Si₃H₈_ads + Cl_ads → SiH₃SiH₂SiH₂_ads + HCl_ads on mixed Ni/Si-terminated NiSi(111) pre-covered with 6.9 Cl per nm², 1.16 nm² cell by rev-vdW-DF2 (remark: not checked against measurements; an adsorbed state may be short-lived; the layer rearranges into a higher form than its reference, and a lower one may exist) -> reaction energy relative to isolated adsorbed species, without coadsorbate interactions 0.27 eV
dimerized (100) face of Si₀.₅Ge₀.₅, each dimer carrying OH on its silicon atom and H on its germanium atom, with the OH groups zigzagging from side to side along the row, surface O atom (bonded to Si, and to Ti of the adsorbate; level with the adsorbate-free surface's top heavy atom) beside the adsorbed product of the step O-H* + TiCl4 → O-TiCl3* + HCl, coverage 0.82 per nm² by r2SCAN+rVV10 (remark: one random arrangement of the alloy; the product may have lower forms) -> d_O-Si 1.67 Å, O–Ti bond length to the adsorbate 1.74 Å
pseudomorphic Si0.5Ge0.5 on Si(001), Si vacancy (charge -2; 0.7 Å into the Si0.5Ge0.5 from the interface; nearest its centre are Si at 1.7 Å, Ge at 2.0 Å and Si at 2.0 Å) in a stack by PBEsol on HSE06 geometries (remark: atoms' shifts narrowly missed their lab check; one small model of the interface) -> Si 2p ΔBE due to the defect (initial state, single atom, r = 3.6 Å from the defect centre) -0.38 eV, Ge 2p ΔBE due to the defect (initial state, single atom, r = 3.7 Å from the defect centre) -0.44 eV, defect-induced Si 2p core-level binding energy shift (initial-state approximation, mean of 2 atoms at 3.8 Å from the defect centre, lower-valued of 2 groups there) -0.55 eV, mean initial-state Si 2p core-level shift (CLS) in binding energy due to the defect for 3 atoms at 3.8 Å from its centre (higher in value of 2 inequivalent sets there) -0.46 eV, Ge 2p ΔBE due to the defect (initial state, single atom, r = 3.8 Å from the defect centre) -0.56 eV, average initial-state Si 2p BE shift due to the defect for 2 atoms 3.9 Å from its center -0.58 eV
antipolar orthorhombic (Pbca) ZrO2 with Al on 12.5% of the cation sites and compensating vacancies on 3.12% of the O sites, with the dopants clustered on neighbouring sites, stress-free, Zr28Al4O62 cell by r2SCAN (remark: not checked against measurements) -> relative energy with respect to the ferroelectric Pca2_1 phase 1.7 meV per formula unit